Compound  Symmetry  Functional  Calculated VBM–CBM gap [eV]
LiNi4Sb2  R-3m  DFT-HSE06  0.00
rhombohedral W2V3C2N3  R3m  DFT-PBEsol  0.00